Computed values

## MgInGaSe4 (I-4)
r2SCAN+rVV10 results
size of the In NMR quadrupolar coupling CQ: 8.38 MHz
highest zero-field quadrupole resonance frequency of the In nuclei: 1.40 MHz
EFG tensor eigenvalue Vzz for Ga: -0.32 ×10²¹ V/m²
(Vxx − Vyy)/Vzz at the Ga site: 0.00
size of the Ga NMR quadrupolar coupling CQ: 1.33 MHz
highest zero-field quadrupole resonance frequency of the Ga nuclei: 0.664 MHz

## RbSr2IO6 (P21/c, monoclinic)
DFT (r2SCAN) results
size of the Sr NMR quadrupolar coupling CQ: 48.1 MHz
highest zero-field quadrupole resonance frequency of the Sr nuclei: 7.52 MHz
EFG tensor eigenvalue Vzz for I: -1.40 ×10²¹ V/m²
(Vxx − Vyy)/Vzz at the I site: 0.85
size of the I NMR quadrupolar coupling CQ: 23.4 MHz
highest zero-field quadrupole resonance frequency of the I nuclei: 6.33 MHz

## TaPt3Al2 (P4/mmm, tetragonal)
DFT (r2SCAN) results
size of the Al NMR quadrupolar coupling CQ: 1.98 MHz
highest zero-field quadrupole resonance frequency of the Al nuclei: 0.595 MHz

## La2Ni4GaGe3 (P-4m2)
DFT (r2SCAN) results
size of the Ga NMR quadrupolar coupling CQ: 22.9 MHz
highest zero-field quadrupole resonance frequency of the Ga nuclei: 11.5 MHz

## BaPd2PtAs2 (I4/mmm, tetragonal)
DFT (r2SCAN) results
size of the As NMR quadrupolar coupling CQ: 61.5 MHz
highest zero-field quadrupole resonance frequency of the As nuclei: 30.8 MHz

## SrZnGe2 (Cmcm)
DFT (r2SCAN) results
size of the Zn NMR quadrupolar coupling CQ: 5.53 MHz
highest zero-field quadrupole resonance frequency of the Zn nuclei: 1.60 MHz

## MnCuSb2 (P-3m1, trigonal)
DFT (r2SCAN) results
size of the Cu NMR quadrupolar coupling CQ: 9.24 MHz
highest zero-field quadrupole resonance frequency of the Cu nuclei: 4.62 MHz
EFG tensor eigenvalue Vzz for Sb: 9.74 ×10²¹ V/m²
(Vxx − Vyy)/Vzz at the Sb site: 0.00
size of the Sb NMR quadrupolar coupling CQ: 128 MHz
highest zero-field quadrupole resonance frequency of the Sb nuclei: 38.4 MHz

## Rb2NaNpCl6 (P21/c, monoclinic)
r2SCAN+U results
size of the Na NMR quadrupolar coupling CQ: 0.335 MHz
highest zero-field quadrupole resonance frequency of the Na nuclei: 0.184 MHz

## CdCON2H4Cl2 (P-1, triclinic)
r2SCAN+rVV10 results
size of the O NMR quadrupolar coupling CQ: 8.00 MHz
highest zero-field quadrupole resonance frequency of the O nuclei: 2.30 MHz

## Ag2PbMgF6 (P21/c)
DFT (r2SCAN) results
size of the Mg NMR quadrupolar coupling CQ: 1.66 MHz
highest zero-field quadrupole resonance frequency of the Mg nuclei: 0.452 MHz

## BaSrMgS3 (Pnma, orthorhombic)
r2SCAN+rVV10 results
size of the Sr NMR quadrupolar coupling CQ: 17.0 MHz
highest zero-field quadrupole resonance frequency of the Sr nuclei: 2.79 MHz
EFG tensor eigenvalue Vzz for Mg: 0.132 ×10²¹ V/m²
(Vxx − Vyy)/Vzz at the Mg site: 0.86
size of the Mg NMR quadrupolar coupling CQ: 0.635 MHz
highest zero-field quadrupole resonance frequency of the Mg nuclei: 0.172 MHz

## Hf2MoO6 (P-1, triclinic)
r2SCAN+U results
size of the Mo NMR quadrupolar coupling CQ: 4.29 MHz
highest zero-field quadrupole resonance frequency of the Mo nuclei: 1.15 MHz